First-principles data

[HSE06 hybrid DFT] Na2PbGeSe4 [Cm] (remark: without LO-TO splitting): maximum zone-center phonon frequency (no LO-TO splitting) = 279 cm⁻¹